C<sub>10</sub>H<sub>13</sub>NO<sub>3</sub> (space group P-1, no. 2) by r2SCAN+rVV10 => energy of formation -0.30 eV/atom
Ca<sub>2</sub>Pd<sub>3</sub>Ge (space group R-3m, no. 166) by r2SCAN => states at the Fermi level 0.27 per eV per atom